Simulation summary

La2Pd2Zn3 (C2/m) by r2SCAN meta-GGA => energy width ΔE of the hyperbolic window 0.00 eV, ⟨ε_2^inter⟩ (800–2500 nm) 40
Ag1 Ca3 Mg1 (P21/m) by r2SCAN meta-GGA => energy width ΔE of the hyperbolic window 0.00 eV, ⟨ε_2^inter⟩ (800–2500 nm) 34